Computed values

Compound; Symmetry; Functional; Result
YIrF7; P2_1/c; r2SCAN; "number of electrons in occupied 4d states per Y atom 0.9; band center ε_4d − E_VBM of occupied Y states -5.02 eV; number of electrons in occupied 5d states per Ir atom 6.4; band center ε_5d − E_VBM of occupied Ir states -3.19 eV; number of electrons in occupied 2p states per F atom 5.5; band center ε_2p − E_VBM of occupied F states -4.44 eV"
Sr2Pt3Cu; R-3m; r2SCAN; "number of electrons in occupied 5d states per Pt atom 9.3; occupied Pt 5d band centre relative to EF -3.06 eV; number of electrons in occupied 3d states per Cu atom 9.8; occupied Cu 3d band centre relative to EF -2.71 eV"
SrCaAgZn; Amm2; r2SCAN; average volume per atom 29.1 Å³ per atom
OsIBr3; Cc; r²SCAN+rVV10 shifted to the HSE06 gap; "long-wavelength refractive index 3.42; high-frequency dielectric constant ε∞ 11.7; n at 589 nm 2.12; birefringence Δn at long wavelengths 0.994; birefringence value (Δn) at λ = 589 nm 1.500; direct absorption edge (α = 1 μm⁻¹) 0.99 eV"
C7H2BrF4NO; P-1; r²SCAN+rVV10; "C44 9.6 GPa; C55 17.0 GPa; C66 10.4 GPa; C14 2.8 GPa; C15 3.4 GPa; C16 3.1 GPa"
BaAgF4; Cmcm; r2SCAN; "unscreened free-electron (Drude) plasma energy 1.99 eV; minimum unscreened plasma energy over polarizations 0.07 eV; lowest plasmon energy ħω_pl 1.90 eV; interband transition threshold 0.61 eV; width of the transparency window above the plasmon 7.27 eV; plasmonic figure of merit −ε′/ε″ at 633 nm 3.2"
RhPdZn6; Fmmm; r2SCAN; "nearest-neighbour spacing d(Zn–Zn) 2.61 angstrom; NN Pd–Zn separation 2.64 angstrom; NN Rh–Zn separation 2.64 angstrom"
Rb2Au2TeSe; Amm2; r²SCAN+rVV10; "me*[100] 0.30 m0; me* along c 0.79 m0; electron effective mass along the b axis 1.6 m0"